DFT results

Within GGA-PBEsol, YAuTe$_2$ (yttrium gold telluride) (space group R-3m) is found to have an average volume per atom of 36 Å3/atom. Within GGA-PBEsol, HfTiN2 (space group I41/amd) is found to have an average volume per atom of 10 Å3/atom.